formula & space group & case & theory & remark & Fermi contact term for ⁶⁹Ga [MHz] & ⁶⁹Ga anisotropic hyperfine parameter b (A∥ = a + 2b) [MHz] \\
\hline
hexagonal GaN & - & Mn$_{\mathrm{Ga}}$-Sc$_{\mathrm{Ga}}$ associate, charge +2, spin 1, about Cs symmetry, nucleus: Ga with 4 N at 1.92 to 2.04 Å, 3.2 Å from the atom with the most spin, mean of 2 alike & PBEsol on HSE06 geometries & the isotropic part lacks core polarization & 23.1 & 2.38 \\
zinc-blende GaAs & F-43m & O$_{\mathrm{As}}$-S$_{\mathrm{As}}$ associate, charge +1, spin 1/2, about Cs symmetry, nucleus: Ga with 2 As at 2.48 Å and 1 S at 2.50 Å, with the most spin & r²SCAN on HSE06 geometries & this charge is never the stable one; the isotropic part lacks core polarization; in a test radical the isotropic part was over 25% off the all-electron value & 2490 & 76.4 \\
monoclinic Ga$_{2}$O$_{3}$ & - & Fe$_{\mathrm{Ga}}$-Li$_{\mathrm{Ga}}$ associate, charge -1, spin 2, on the Ga site with 4 O at a mean 1.84 Å and the Ga site with 6 O at a mean 2.00 Å, about C1 symmetry, nucleus: Ga with 6 O at 1.93 to 2.07 Å, 3.03 Å from the atom with the most spin & r²SCAN on HSE06 geometries & the isotropic part lacks core polarization; in a test radical the isotropic part was over 25% off the all-electron value & 16.2 & 1.52 \\